## gas-phase silylation RhCp(CO)2 + SiH4 → Rh(SiH3)(CO)2 + CpH
ωB97M-V//ωB97X-D3(BJ) results
remark: not checked against measurements; a lower saddle may exist
transition-state enthalpy at 298 K (relative to the separated reactants, singlet path, step 2 of 2): 137.8 kJ/mol